Computed values

| Crystal | Method | Result |
|---|---|---|
| C for Ge in plane 4 (site 3, with 2 Ge and 2 Si as neighbours) at a contact of amorphous Ti0.50(Si,Ge)0.50 on Si0.5Ge0.5, sample 1 | DFT-r2SCAN | volume expansion caused by the dopant -16.5 Å3; energy change remaining after removal of the dopant 0.0016 eV; absolute residual volume change after dopant removal 0.013 Å3 |
| H<sub>3</sub>Si–GeH<sub>3</sub> bond insertion by InI | MP2 (PySCF) | insertion activation energy ΔE‡ 177.06 kJ mol⁻¹; energy of reaction 10.48 kJ mol⁻¹; singlet–triplet separation of the inserting reagent 302.70 kJ mol⁻¹ |
| Mo Σ11(332) grain boundary with O at interstitial site 1 | LDA (CP2K, unrelaxed, basis: double-ζ polarised) | specific grain boundary resistance 1.080 fΩ m² |
| B hopping along Si³⁺-O-Si⁴⁺ at a thick rough Si(001)/SiO2 interface, model C (across 12: Si-O-Si 135°) at -4.0% strain with charge +1 | PET-MAD (a learned potential) | energy difference for the hop (final minus initial) -1.09 eV; migration barrier E<sub>m</sub> 1.50 eV |
| H-decorated Ir Σ3(111) grain boundary (interstices 2 and 3 both occupied, 3-fold cell) | PET-MAD (a learned potential) | ΔE<sub>seg</sub> per defect 0.0973 eV; specific grain-boundary energy 0.239 J m-2; excess volume 0.256 Å |
| oxygen on the (111) face of iridium | BEEF-vdW (VASP, free layers: 2, layers: 4) | ΔE<sub>ads</sub>(O, θ = 1/4 ML) -1.50 eV; incremental adsorption energy of O from 1/4 to 1/2 ML coverage -1.21 eV; adsorption energy E<sub>ads</sub> of the O added between 1/2 and 1 ML -0.291 eV; Δφ(θ = 1/4 ML) 0.17 eV |
| Tl hopping along Si³⁺-O-Si⁴⁺ at a thick Si(001)/SiO2 interface, model C (across 30: Si-O-Si 167°) | PET-MAD (a learned potential) | energy difference for the hop (final minus initial) 1.09 eV; migration barrier E<sub>m</sub> 1.10 eV |
| a Σ17(530) grain boundary in Co, second form, with B in hole 1 and S in hole 2 | PET-OMATPES (a learned potential) | ΔE<sub>seg</sub> per defect -2.04 eV; specific grain-boundary energy -0.325 J m-2; excess volume 0.525 Å |